Q: What does DFT (PBEsol) give for tetragonal Al2Ir2FeMnTa2 [P-4m2, #115]?
A: The volumetric mass density is 13.59 g/cm3, the ⟨dNN⟩ is 2.622 Å, the a-axis length is 4.283 Å, the lattice constant c is 6.067 Å and the average Ta-site bond length (8 nearest neighbors) is 2.624 Å.

Task: estimate the DFT (PBEsol) result for monoclinic Cu5PtNi5W [Cm, #8] (under 5 GPa).
Answer: average volume per atom 11.3 Å3/atom